DFT results

## aluminum phosphate [I-4]
r2SCAN+rVV10 results
lowest exciton binding energy including phonon screening: 0.9526 eV
radius of the lowest-energy exciton including ionic screening: 2.4 Å
relative reduction in binding energy of the lowest exciton (direct or indirect) due to ionic screening: 36 %
energy below which phonons contribute 90% of the ionic screening: 153 meV